Computed values

HfTi2O6 (Fddd), compare: mixture | RPBE against the same mixture relaxed again | energy above the competing-phase mixture (RPBE): -20 meV atom⁻¹
Sc6Rh8Hg3 (P4/mmm), compare: mixture | RPBE against the same mixture relaxed again | energy above the competing-phase mixture (RPBE): 49 meV atom⁻¹